DFT results

PET-OMAD-S (machine-learned potential) gives Ti6ZnSn (P-6m2) (-1% biaxial strain in the (11-20) plane) an atomic volume of 16 Å³/atom.

LDA predicts that ReMn5Pt2 (P4/mmm) (ε_biax = -1.5% in the (001) plane) has a total magnetic moment per atom of 0.3 μ_B/atom.

PBE+U gives CaSrTi2O6 (Pmm2) a calculated band-gap energy of 2.5 eV.

SevenNet-0 (machine-learned potential) gives Li2Fe3TeO8 (P63mc) (under 3 GPa pressure) an atomic volume of 11 Å³/atom.